Computed values

harmonic transition-state theory on rev-vdW-DF2 gives the reaction Ru(dmbd)(CO)3* → Ru(CH3C(CH2)C(CH2)CH2)(CO)3* + H* on Al-terminated RuAl(100) precovered with 14.9 Al per nm² (1.61 nm² cell, dmbd: 2,3-dimethylbutadiene) (remark: this method missed its lab check on clean surfaces' barriers; the barrier may be far too high, as the path may not begin at the reactant's lowest pose; the layer is metastable; DFT didn't follow the whole path; may be too fast, as any rise to the separated fragments isn't counted) a log10 of the reactive sticking probability at 300 °C of -1.2.
r2SCAN+rVV10 predicts that aniline adsorbed on Ge(111), with one Cl on each top Ge atom (coverage 0.80 per nm², intact) (remark: not checked against measurements) has an adsorbate binding energy Eb (more negative = stronger binding) of -0.41 eV.
LAK on r2SCAN geometries predicts that an O atom (bonded to 4 In; 3.77 Å from the defect) at interstitial H (charge +1; as a hydroxyl; nearest metals In at 2.6 Å, In at 2.6 Å, In at 2.8 Å, Zn at 2.9 Å and Zn at 3.1 Å) in amorphous ternary oxide containing indium and zinc in a mole ratio of 1 to 1 (remark: such values missed their lab check; a learned potential made the glass; the sign means little, as η is near 1) has a ¹⁷O quadrupole coupling constant (C_Q) of -2.10 MHz.
r2SCAN+rVV10 gives the etch step F2(g) → F (on the site's neighbour Si) + F (on the site's own Si), with the surface's Si-Si parted (the first reaction of F2 near the Si-Si back bond of (*Si)(*SiH)SiF2; once the site has reacted with 1 HF) on Si(110) with a single hydrogen atom chemisorbed on each first-layer silicon atom (1.25 nm² cell) (remark: its k-points omit Γ, so the gap may be too wide) an energy of the highest occupied state of the initial slab, referenced to vacuum of -5.50 eV and a slab conduction band minimum (CBM) including surface states, relative to vacuum, before reaction of -3.45 eV.
r2SCAN+rVV10 gives the etch step (*N)SiCl3 + Cl2(g) → *NCl + SiCl4(g) (Cl2 breaking the last Si-N back bond; once the site has reacted with 2 HCl) on Cl/NH-terminated β-Si3N4(0001) (6.0 Cl/nm², 6.0 NH/nm²) (1.50 nm² cell) (remark: includes the strain of a crowded layer; one edge is a state of the slab's back) a lowest unoccupied energy level of the slab relative to vacuum after the reaction step and removal of any gaseous product of -2.65 eV.
PBEsol predicts that diffusion of Re atoms along the Σ5 (310) symmetric tilt grain boundary ([001] tilt axis) in bcc Mo (remark: the same calculation in r2SCAN missed its lab check) has an E_segr vs the solute in its ground-state site in bulk Mo (<0 = bound) of -0.16 eV.
harmonic transition-state theory on rev-vdW-DF2 predicts that the reaction Ru(CH2CHCH2)2* + O* → Ru(CH2CHCH2)* + CH2CHCH2O* on Ru(0001) (remark: this method missed its lab check on barriers; the saddle is only one stage's, and another may be higher; a lower path, on which other bonds change too, may exist; the barrier may be far too high, as the path may not begin at the reactant's lowest pose; DFT didn't follow the whole path) has a log10 of the forward rate constant in site⁻¹ s⁻¹ at 200 °C and unit coverages of -13.1, a log10 of the forward rate constant in site⁻¹ s⁻¹ at 300 °C and unit coverages of -8.3, a log10 of the forward rate constant in site⁻¹ s⁻¹ at 400 °C and unit coverages of -5.0 and a lg(k_rev/s⁻¹) at 300 °C, site-normalised, unit coverages of -0.7.
HSE06 on r2SCAN geometries predicts that an O atom (bonded to 2 Ga and 1 Zn; 3.47 Å from the defect) at interstitial H (charge +1; as a hydroxyl; nearest metals Ga at 2.4 Å, Ga at 2.4 Å, Ga at 2.6 Å, Zn at 2.7 Å and Zn at 3.1 Å) in amorphous Ga-Zn oxide (Ga:Zn = 5:1) (remark: such values missed their lab check; a learned potential made the glass) has a ¹⁷O quadrupole coupling constant (C_Q) of 5.36 MHz.
HSE06 predicts that a nearest-neighbor In_Hf–La_Hf pair in baddeleyite-type hafnia (charge -1, spin 1/2, about C1 symmetry, nucleus: Hf with 7 O at 2.05 to 2.21 Å, 2.18 Å from the atom with the most spin) (remark: this charge is never the stable one; the isotropic part lacks core polarization) has a ¹⁷⁷Hf isotropic hyperfine parameter a_iso of -8.99 MHz and a ¹⁷⁷Hf anisotropic hyperfine parameter b (A∥ = a + 2b) of -0.45 MHz.
rev-vdW-DF2//r2SCAN+rVV10 gives the etch step (*Ge)(*Si)(*SiH)GeF + HF(g) → (*Si)(*SiH)GeF2 + *GeH (HF breaking the Ge-Ge back bond) on dimerized Si0.5Ge0.5(100)-(2×1) with all dimer atoms singly capped by hydrogen (at the Ge that starts bonded to F at 1.77, Si at 2.40, Si at 2.47 and Ge at 2.44 Å, whose 2.44 Å bond breaks, 1.22 nm² cell) (remark: not checked against measurements; one random arrangement of the alloy) an energy change on adsorption of the intact reactant (negative if bound) of -0.51 eV and a product energy minus the sum of the isolated reactant energies of 0.19 eV.
PBEsol predicts that an uncharged 180° domain wall in an SnS-type monolayer of Sn2SeTe (Sn and Se above, Sn and Te below) (started between two rows, two walls per 10 cells) (remark: not checked against measurements; the wall may be at a saddle, and functionals differ widely) has a domain wall formation energy (< 0 when stripe domains are lower in energy) of 9.65 meV/Å, a wDW from the steepest inter-row gradient of 11.4 Å and a ratio of the peak polar displacement between domain walls to that of the monodomain layer of 0.92.
ωB97M-V/SMD//B3LYP-D4 predicts that the Si–Si bond-breaking reaction of NH4⁺/F⁻ with SiF3-SiH3, a cluster model for silicon, in water (3 further explicit waters, etchant at 1 mol/L, its parts already together, associative path) (remark: this method missed its lab check) has a Gibbs free energy change from the separated reactants to the product complex at 25 °C of -132.2 kJ mol⁻¹.
HSE06 ΔSCF predicts that an added F atom (bonded to 1 Si at 1.60 Å; 0.4 Å into the amorphous SiO2 from the Si0.75Ge0.25/SiO2 interface at the channel's upper face) at a Si dangling bond (backed by one Ge, one O and one Si) with added F (charge 0; 0.2 Å into the Si0.75Ge0.25 from the Si0.75Ge0.25/SiO2 interface at the channel's upper face) in a stack of HfO2/SiO2 on Si0.75Ge0.25(001) pseudomorphically strained to Si (remark: atoms' shifts narrowly missed their lab check; one small model of the interface; the alloy is an ordered stand-in) has a F 1s BE referenced to the Si0.75Ge0.25 VBM (calibrated to a single experimental peak) of 685.36 eV.
HSE06 on r2SCAN geometries gives a Zn atom (bonded to 4 O; 3.54 Å from the defect) at an O vacancy with one H 3.8 Å away (charge -1; as H on metal; the missing O was bonded to 1 Ga and 2 Zn; the metals nearest to the vacant site are In at 1.6 Å, In at 1.8 Å, Zn at 1.9 Å, Zn at 3.5 Å and In at 3.6 Å) in amorphous indium gallium zinc oxide with an atomic ratio of In:Ga:Zn = 5:1:3 (remark: such values missed their lab check; a learned potential made the glass; it may ionize in a larger cell; metals trap two of the electrons, and in HSE06 such forms are almost never as stable as charge +1) an electric quadrupole interaction constant C_Q(⁶⁷Zn) of 28.5 MHz.
r2SCAN on r2SCAN+rVV10 geometries predicts that an Al atom (bonded to 2 C and Cl, and to N of the surface) of intact adsorbed AlMe2Cl on fully NH-covered TiN(111), with NH on the N sites that continue the bulk lattice (coverage 1.08 per nm²) (remark: an idealized termination; a bond of the surface opens) has a Bader charge on Al in the ground state of 2.33 e, a Q_Bader of Al (final state, incl. core-hole charge) of 2.43 e and an increase in the adsorbate's Bader electron population with the core hole (an overestimate of the charge transfer) of 0.41.
ωB97X-D3(BJ) gives the gas-phase abstraction TS connecting the reactants AlH(CH3)2 + CF3 to the products Al(CH3)2 + CHF3 (doublet path) a total spin population on the atoms of the first reactant of 0.51.